Compound; Space group; Case; Theory; Computed E_gap [eV]; observed
Mg2C3; C2/m; +1.5% biaxial strain in the (100) plane; HSE06; 2.01; -
Al1 Ta2 Zn1; Amm2, no. 38; -; HSEsol; 0.00; -
Al2 N1 P1; Pmn21, no. 31; (001) biaxial strain, ε∥ = +2%, ε⊥ = 0; HSE06; 1.01; -
Al2 Mg1 Pt2 Y1; P-3m1, no. 164; -; HSE12s+SOC; 0.00; -
PtSeO4; I-4; -; mBJ; 2.24; -
BeCu2Br4; I-42m; -; DSH; 5.40; -
ordered K2Si0.5Ge0.5P2; I222, no. 23; -; HSE06; 1.83; -
PtSiGe; Pmn21; -; HSE12; 0.00; -
Ag2 Al1 Lu3; P-3m1, no. 164; lattice fixed to that of Y3Ag2Al; HSE06; 0.00; -
Au2 In1 Pd1; F-43m, no. 216; -; PBEsol; 0.00; -
ordered Cd0.75Hg0.25Se0.625Te0.375; P3m1, no. 156; -; HSE06; 0.38; -
NaK3ZrSe4; P-43m; on the lattice of NaAg3ZrSe4; LDA+SOC; 1.46; -
Ge2 Lu2 O7; C2/m, no. 12; -; PBEsol; 3.75; -
La1 Mg2 Zn2; I4/mmm, no. 139; biaxially strained by -2% in the (110) plane; HSE06; 0.00; -
Ge5 Zn3; R-3m, no. 166; -; AM05; 0.00; -
ordered In0.5Al0.5P0.5Sb0.5; Pmm2, no. 25; -; HSE12s; 0.93; -
Y2MnRu3Si4; C222; -; r2SCAN; 0.00; -
Nb2Ni; I4/mcm; +0.8% biaxial strain in the (100) plane; LAK; 0.00; -
ordered Cs1.5K0.5LiP; Pm, no. 6; under +3.38% shear between [001] and [010]; HSE06; 1.65; -
Ge1 Pb1 Se2 Sn2 Te2; Pm, no. 6; biaxially strained by +0.8% in the (001) plane; HISS; 0.74; -
Au1 Ca1 Cu1 La1; P3m1, no. 156; lattice fixed to that of CaLaIrCu; HSE06; 0.00; -
YAlO3; Imma; -1% uniaxial strain along [100]; DD-r²SCANH+SOC; 7.23; -
Ga1 V1 Zn2; P4/mmm, no. 123; -; HSE12s+SOC; 0.00; -
cubic AlSb; -; under +1.5% shear between [110] and [001]; EV93; 1.44; unstrained AlSb (F-43m): band gap = 1.62 eV (300 K)